{"formula": "half-Heusler PtLuSb", "sg": "#216", "xc": "r2SCAN", "net spin moment [μ_B/atom]": 0.0}
{"formula": "Ru3ThB2", "sg": "#191", "xc": "PBE", "net spin moment [μ_B/atom]": 0.0}
{"formula": "Dy2NiCu2Si5", "sg": "P4mm", "xc": "r2SCAN", "remark": "4f moments left out", "net spin moment [μ_B/atom]": 0.0}
{"formula": "Ti2Hf", "sg": "#191", "xc": "r2SCAN", "net spin moment [μ_B/atom]": 0.0}
{"formula": "Ag4BaS3", "sg": "#1", "xc": "r²SCAN+rVV10", "net spin moment [μ_B/atom]": 0.0}
{"formula": "AuPd2Zr", "sg": "#139", "xc": "PBE", "net spin moment [μ_B/atom]": 0.0}
{"formula": "Al9Os2Ba", "sg": "#191", "xc": "r2SCAN", "net spin moment [μ_B/atom]": 0.0}
{"formula": "Al2MgTe4", "sg": "#82", "xc": "r²SCAN+rVV10", "net spin moment [μ_B/atom]": 0.0}
{"formula": "PbIO2Cl", "sg": "I4mm", "xc": "rev-vdW-DF2", "net spin moment [μ_B/atom]": 0.0}
{"formula": "Ga2RuLi", "sg": "#225", "xc": "r²SCAN+rVV10", "net spin moment [μ_B/atom]": 0.0}
{"formula": "PtSi39", "sg": "#82", "xc": "r2SCAN", "net spin moment [μ_B/atom]": 0.0}
{"formula": "SnInRh2La2Ge2", "sg": "#71", "xc": "r2SCAN", "net spin moment [μ_B/atom]": 0.0}
{"formula": "hcp Ru", "sg": "P63/mmc", "xc": "PBE", "net spin moment [μ_B/atom]": 0.0}
{"formula": "barium tetragermanate", "sg": "#188", "xc": "r2SCAN", "net spin moment [μ_B/atom]": 0.0}
{"formula": "BiPdLa", "sg": "#216", "xc": "r²SCAN+rVV10", "net spin moment [μ_B/atom]": 0.0}
{"formula": "InAlF4", "sg": "C2/c", "xc": "r²SCAN+rVV10", "net spin moment [μ_B/atom]": 0.0}